DFT results

Within r²SCAN+rVV10, the reaction Si-C + HF → Si-F + H-C of one molecule with one Si-C bond in amorphous silicon oxycarbide with 9% C and no H (modelled as Si42C10O64) (at one 1.89 Å bond picked as typical, with the attacked Si bonded to 3 O and 1 C, and the leaving C to 4 Si at angles of 107°, 114° and 117° to the bond) (remark: the glass is a bond-switching model) is found to have a zero-point vibrational energy correction for the pre-reactive complex with respect to the separated molecule and glass of 0.08 eV, a transition-state ΔZPE with respect to the free molecule and the bare glass of -0.03 eV and a ZPE(products) − ZPE(free reactant molecule) − ZPE(empty glass) of 0.14 eV.
A Zn atom (bonded to 4 O; 3.91 Å from the defect) at interstitial H (charge -1; as H on metal; nearest metals Zn at 1.7 Å, Zn at 1.8 Å, Ga at 3.3 Å, In at 3.5 Å and In at 3.6 Å) in low-density amorphous InGaZnO$_{4}$ (5.24 g/cm³) was studied in r2SCAN (remark: such values missed their lab check; a learned potential made the glass; usually not the lowest form at this charge; includes a lasting rearrangement of the glass), where its ⁶⁷Zn quadrupole coupling C_Q (eQV_zz/h) equals -31.5 MHz and its electric-field-gradient (EFG) asymmetry η equals 0.28.
A Ga atom (neighbours O at 1.85, 1.87, 1.94, 1.98 and 1.98 Å; nearest metal Ga at 2.81 Å; 2.54 Å from the defect) at interstitial H (charge +1; as a hydroxyl; nearest metals Ga at 2.3 Å, Ga at 2.5 Å, Zn at 2.7 Å, Ga at 3.3 Å and In at 3.3 Å) in amorphous indium gallium zinc oxide with an atomic ratio of In:Ga:Zn = 2:1:2 was studied in HSE06 on r²SCAN geometries (remark: such values missed their lab check; a learned potential made the glass; includes a lasting rearrangement of the glass), where its ⁷¹Ga QCC (C_Q) equals -9.7 MHz and its electric-field-gradient (EFG) asymmetry η equals 0.73.
An ordered alloy formed by replacing 1 out of every 8 Al atoms with Ca in Al1 N1 (P6$_{3}$mc) (wurtzite structure, neutral Al7CaN8 cell of symmetry Cm, in tension along [0001], other stresses relaxed) was studied in PBEsol (remark: the cell distorts with no load, and only one orientation of that was followed), where its tensile stress (true) at 1% extension equals 2.63 GPa, its tensile stress (true) at 2.5% extension equals 6.66 GPa, its tensile stress (true) at 5% extension equals 13.4 GPa, its tensile stress (true) at 7.5% extension equals 19.9 GPa, its tensile stress (true) at 10% extension equals 25.5 GPa and its tensile stress (true) at 12.5% extension equals 29.5 GPa.
P42/nmc ZrO$_{2}$ containing 6.25 cation% Al, 6.25 cation% Ga and compensating vacancies on 3.12% of O sites (zero pressure, one Zr$_{28}$Al$_{2}$Ga$_{2}$O$_{62}$ SQS) was studied in LDA (remark: not checked against measurements; the tetragonal cell is distorted, and is tetragonal only on average), where its average high-frequency dielectric constant ε$_{∞}$ equals 5.29.
A C atom (in C6H6N; bonded to 2 C and N) of the adsorbed product of the step OH* + aniline → NHPh* + H2O on SiO$_{2}$ (amorphous, 4.1 surface OH per nm²) (surface concentration Γ = 0.69 nm⁻²) was studied in PBEsol ΔSCF on r²SCAN+rVV10 geometries (remark: not checked against measurements; one small patch, and a learned potential made the glass; the surface is metastable, as it has a lower form; the product may have lower forms), where its binding-energy shift ΔE$_{b}$ of the C 1s photoemission peak from that of C bound to N and 2 C in gaseous benzenamine equals -0.06 eV.
A Cl atom (bonded to 3 Ru of the surface; one of 2 alike) of reacted Cl2 (split into 2 × Cl (on Ru)) on adsorbate-free Ru (0001) facet (surface concentration Γ = 0.99 nm⁻²) was studied in PBEsol ΔSCF on r²SCAN+rVV10 geometries (remark: not checked against measurements; other products may be lower), where its Cl 2p3/2 BE shift vs. Cl bound to Cl in Cl$_{2}$(g), with the adsorbate-free surface's work function added equals -3.78 eV.
the reaction RuCl2(CO)3* → RuCl(CO)3* + Cl* on Ru/Si-terminated CsCl-type RuSi(110) was studied in optB88-vdW//rev-vdW-DF2 (remark: this method puts whole depositions too far uphill), where its ΔE of reaction with adsorbates at infinite separation equals -0.14 eV.
Within r²SCAN with spin–orbit coupling + Boltzmann transport with a constant relaxation time, orthorhombic Ga4 Ni1 Y1 (Cmcm) (r2SCAN-relaxed structure, a < c < b) (remark: the same calculation in r2SCAN missed its lab check on Hall coefficients for a constant mean free path) is found to have a weak-field ordinary Hall coefficient at 295 K with the magnetic field along the a axis of 1.46 ×10⁻¹⁰ m³/C, an initial slope dρ_H/dB of the ordinary Hall resistivity for B ∥ b at 295 K (negative if electron-like) of 2.11 ×10⁻¹⁰ m³/C, an ordinary weak-field Hall coefficient at 295 K with the field along the c axis (negative for electron-like carriers) of 2.28 ×10⁻¹⁰ m³/C and a low-field ordinary Hall constant at 295 K, averaged over field directions (positive if hole-like) of 1.95 ×10⁻¹⁰ m³/C.
Within r²SCAN on r²SCAN+rVV10 geometries, one triplet O2 molecule in glassy Si$_{2}$N$_{2}$O (lowest-energy site in one cell, centered 2.58 Å from the nearest atom of the pristine glass, shortest O–O contact 2.54 Å) (remark: not checked against measurements; a learned potential made the glass; the search can miss sites where the gas takes an electron or reacts) is found to have a binding energy of the dissolved species in the host (free gas as zero, negative if bound) of 0.29 eV.
Within r²SCAN-D4/SMD//B3LYP-D4 with no outer waters, the aqueous conversion of [InCl4(H2O)2]⁻ (distorted octahedral, singlet) to [InCl4(H2O)]⁻ (trigonal bipyramidal, singlet) (equation balanced using liquid H2O) (remark: not checked against measurements) is found to have a change in standard Gibbs free energy at 25 °C of -0.4 kJ/mol.
A surface O atom (bonded to H and Al, and to Si of the adsorbate; level with the adsorbate-free surface's top heavy atom) beside intact adsorbed Si(nPr)Cl3 on Al$_{2}$O$_{3}$ (amorphous, 7.2 surface OH per nm²) (surface concentration Γ = 0.90 nm⁻²) was studied in HSE06 ΔSCF on r²SCAN+rVV10 geometries (remark: its lab check passed, but had no case like this; one small patch, and a learned potential made the glass; the surface is metastable, as it has a lower form; at best metastable, as a reacted form is lower; a bond of the surface opens), where its O 1s XPS binding energy referred to the vacuum level of the surface before adsorption and calibrated to a single measured peak equals 538.81 eV and its binding energy offset of the oxygen 1s photoemission peak from the substrate's own peak equals 2.82 eV.
Within r2SCAN, heavily Nb-doped In$_{2}$O$_{3}$ (Ia-3) with 3.12% substitution on the In sublattice (9.5×10²⁰ cm⁻³) (dopants: neutral and periodic, site neighbors: 6 O, lattice: undoped r2SCAN, site symmetry: 2, SOC: off) (remark: not checked against measurements; another form is close in energy, and other methods may prefer it; one dopant per cell can't show mixed charge states) is found to have a no. of mobile electrons per dopant atom of 2.
Within TASK on r²SCAN geometries, hexagonal ZnO (P63mc) with Sc substituting for 6.25% of the Zn atoms (2.6×10²¹ cm⁻³) (periodic neutral impurities, r2SCAN lattice of the undoped host, spin-orbit coupling neglected) (remark: not checked against measurements) is found to have a penetration of the Fermi level into the conduction band of the impurity-free host with as many electrons in a uniform positive background of 1.741 eV.
Within r²SCAN on HSE06 geometries, molybdenum on the hafnium site in monoclinic HfO$_{2}$ (charge -1, spin 3/2, about C1 symmetry, nucleus: Hf with 7 O at 2.05 to 2.26 Å, 3.38 Å from the atom with the most spin) (remark: hardly checked against measurements for such a metal; the isotropic part lacks core polarization) is found to have a ¹⁷⁷Hf isotropic hyperfine parameter a$_{iso}$ of 4.31 MHz and a dipolar ¹⁷⁷Hf hyperfine coupling constant T (A∥ = a$_{iso}$ + 2T) of -0.13 MHz.
A C atom (bonded to O and Co; one of 2 alike) of intact adsorbed dicobalt hexacarbonyl tert-butylacetylene on adsorbate-free Rh (111) facet (surface concentration Γ = 1.01 nm⁻²) was studied in r²SCAN ΔSCF on r²SCAN+rVV10 geometries (remark: its lab check passed, but had no case like this; at best metastable, as a reacted form is lower), where its C 1s BE (vs. E$_{F}$, one-point calibration to experiment) equals 286.29 eV.
Within rev-vdW-DF2, fluorine adatom on a single layer of SnO in vacuum, with no substrate (remark: one charge is never the lowest in HSE06 (negative U); such values missed their lab check) is found to have a charge-state transition level (+1/0) referenced to the VBM of 1.20 eV, a charge-state transition level (+1/0) under the CBM of 1.84 eV, a (+1/0) charge transition level relative to the vacuum level of -4.38 eV, a charge-state transition level (0/−1) referenced to the VBM of 0.69 eV, a charge-state transition level (0/−1) under the CBM of 2.36 eV and a (0/-1) charge transition level relative to the vacuum level of -4.90 eV.
the dissociation of MnH(CO)₄⁻ into Mn(CO)₄⁻ and H in the gas phase was studied in ωB97M-V//ωB97X-D3(BJ) (remark: not checked against measurements; far from the other functionals; the double hybrid and the other functionals disagree), where its dissociation energy at 0 K equals 2.89 eV.
gaseous Li(MeCp) (name: (methylcyclopentadienyl)lithium) was studied in ωB97M-V//ωB97X-D3(BJ) (remark: not checked against measurements), where its IE_v equals 7.68 eV and its adiabatic IP equals 7.24 eV.
An O atom (bonded to 1 Al at 2.14 Å, 2 Ti at 2.19 to 2.42 Å and 2 Hf at 2.20 to 2.32 Å; bonded to the added Al; 1.4 Å outside the electrode's outer plane that the polarization points towards) at Al on Ti's site (in the electrode's outer plane that the polarization points towards) in a stack of TiN(111)/orthorhombic Hf$_{0.5}$Zr$_{0.5}$O$_{2}$/TiN(111) stack with 5.6 additional O atoms per nm² was studied in r2SCAN (remark: one small model of the interface; the oxide has a head-to-head domain wall), where its Bader atomic charge Q$_{B}$(O) in the electronic ground state equals -1.50 e.
Al(C2H5)2 adsorbed on Al/Ni-terminated NiAl(110) was studied in optB88-vdW//rev-vdW-DF2 (remark: the same calculation in rev-vdW-DF2 missed its lab check), where its formation energy, ΔE$_{form}$, using solid Al, CH$_{4}$ gas and H$_{2}$ gas as references equals 1.43 eV.
cleavage of the PtBr–O bond in gas-phase PtOBr was studied in PBE0-D3(BJ)//ωB97X-D3(BJ) (remark: not checked against measurements; a ground state's spin is unsure), where its bond cleavage energy at 0 K equals 3.88 eV.
solid Zn(C9H16NO2)2 (C9H16NO2 has SMILES COCCCN=C(C)C=C(C)[O-]) (molecular crystal, space group P2/c, Z = 2 in the primitive cell) was studied in r²SCAN+rVV10//rev-vdW-DF2 (remark: the same calculation in rev-vdW-DF2 missed its lab check on differences between like compounds; melting and decomposition are ignored; a very soft mode may overstate the entropy and pressure), where its log₁₀(P$_{sat}$/Pa) at 25 °C equals -9.5, its log₁₀(P$_{sat}$/Pa) at 125 °C equals -1.7, its log₁₀(P$_{sat}$/Pa) at 175 °C equals 0.9, its log₁₀(P$_{sat}$/Pa) at 225 °C equals 3.0 and its subl. temp. (VP = 1 mmHg) equals 476 K.
gaseous WCl5(AsH3)⁻ (triplet, anion of: (arsine)pentachlorotungsten) was studied in PBE0-D3(BJ)//ωB97X-D3(BJ) (remark: the singlet is spin-contaminated, so the true gap is probably about twice this), where its electronic energy of the singlet state with respect to the triplet state equals 0.31 eV.
Within ωB97M-V/SMD//B3LYP-D4, intermediate 1 in the scission of the Si-O bond of SiO$_{2}$ (cluster model Si(OSiH$_{3}$)$_{2}$(OH)-OSiH$_{3}$) by the NH$_{2}$O⁻ anion in an aqueous medium (3 further explicit waters, etchant at 1 mol/L, associative path; at this point: adduct) is found to have a Si–O(leaving group) Wiberg bond index of 0.63, an IAO atomic charge at the Si centre of 1.84 e and an IAO partial charge of the leaving oxygen atom of -1.01 e.
Within ωB97M-V/C-PCM//B3LYP-D4, the aqueous cleavage of the In-N bond of In(OH)2(H2O)-NHIn(OH)2(H2O) (a cluster model of InN) by H3PO4 (3 further explicit waters, etchant at 1 mol/L, a path on which the metal first binds the new group) (remark: this method missed its lab check; the change with temperature is unreliable; the metal has fewer neighbors than in many solids, so may react far more easily than its film; the metal may hold too few waters; ωB97M-V's barriers on metals are below measured ones; forms with a further bridge, which can be much lower, were left out) is found to have a log10 of the Eyring rate constant per bond (s⁻¹) at 80 °C and 1 M etchant of 0.5 and a log10 of the Eyring rate constant per bond (s⁻¹) at 160 °C and 1 M etchant of 2.7.
Within optB88-vdW//r²SCAN+rVV10, WCl5 adsorbed on a full inhibitor layer of (dimethylamino)trimethylsilane (bound by SiMe3(NMe2) → SiC5H14N* + ½ H2; 2.0 per nm²) on bare (110) face of tungsten (simulation cell cross-section 1.48 nm²) (remark: not checked against measurements; the inhibitors move aside, over an unknown barrier) is found to have an adsorption energy of the intact molecule, negative when bound of -4.72 eV.
Iron at an interstitial site in Si (most favourable atomic arrangement for each defect charge) was studied in DD-r²SCAN, where its defect relaxation volume in charge state +1 at E$_{F}$ = E$_{VBM}$ equals 4.7 Å³, its relaxation volume at charge +1, Fermi level at the bottom of the conduction band equals 1.9 Å³, its ∂E^f/∂ε$_{biax}$, (001) plane, tensile ε > 0, q = +1, E$_{F}$ = VBM equals -36 meV/%, its strain sensitivity of the defect formation energy under [110] uniaxial tensile stress, signed minimum over orientations (q = +1, Fermi level at VBM) equals -21 meV/% and its max ∂E$_{form}$/∂ε for [110] uniaxial stress, tension positive, maximum taken over orientations, charge state q = +1, ε$_{F}$ = VBM equals -13 meV/%.
Within harmonic transition-state theory on RPBE//rev-vdW-DF2, TiF$_{3}$* dissociation to TiF$_{2}$* + F* on the (110) face of the γ phase of TiAl, Al-terminated (remark: may include the slab's own magnetism) is found to have a decadic logarithm of the forward rate coefficient in s⁻¹ at 200 °C of 6.4, a decadic logarithm of the forward rate coefficient in s⁻¹ at 300 °C of 7.6, a decadic logarithm of the forward rate coefficient in s⁻¹ at 400 °C of 8.4 and a log10 of the reverse rate constant in s⁻¹ at 300 °C, per site at unit coverages of 11.2.
the cleavage of the Sn–O bond by aqueous HF$_{2}$⁻ in the Sn(OH)$_{3}$-OSn(OH)$_{3}$ cluster model of SnO$_{2}$ (no further explicit waters, etchant at 1 mol/L, a path on which the metal first binds the new group) was studied in PBE0-D3(BJ)/SMD//B3LYP-D4 (remark: this method missed its lab check; the metal has fewer neighbors than in many solids, so may react far more easily than its film; the metal may hold too few waters; with so few waters the separated reactants lie too high, so the etchant seems too reactive; ωB97M-V's barriers on metals are below measured ones; forms with a further bridge, which can be much lower, were left out), where its ΔG‡ at 25 °C (maximum rise in G from the reactants or any prior on- or off-path minimum) equals 93.0 kJ/mol and its log10 of the Eyring rate constant per bond (s⁻¹) at 25 °C and 1 M etchant equals -3.5.
Yttrium on the indium site in bixbyite In$_{2}$O$_{3}$ (Ia$\bar{3}$) (1 × 10²⁰ cm⁻³ neutral defects on C2 indium sites) was studied in PBEsol (partly with r²SCAN force constants) + T-matrix and Boltzmann transport (remark: the same calculation in r2SCAN missed its lab check), where its average phonon-defect scattering rate at 0.5 THz due to the mass difference only equals 0.00086 ns⁻¹, its average phonon-defect scattering rate at 1 THz due to the mass difference only equals 0.014 ns⁻¹, its average phonon-defect scattering rate at 1.5 THz due to the mass difference only equals 0.072 ns⁻¹, its average phonon-defect scattering rate at 2 THz due to the mass difference only equals 0.25 ns⁻¹, its average phonon-defect scattering rate at 3 THz due to the mass difference only equals 1.7 ns⁻¹ and its average phonon-defect scattering rate at 4 THz due to the mass difference only equals 6.1 ns⁻¹.
Within HSE06, antimony-doped wurtzite AlN (4.17% of cation sites) (zero pressure, one Al$_{46}$Sb$_{2}$N$_{48}$ SQS) is found to have an ε$_{⊥}$^S (static, E ⊥ c) of 8.36 and a κ$_{33}$ (static, fixed strain) of 10.60.